monoclinic HfO2, complex formed by substitutional Nb on the Hf site and an interstitial F atom, charge 0, atom: Nb with 7 O at 1.90 to 2.26 Å, part of the defect by r2SCAN -> Bader charge of Nb (ground state) 2.81 e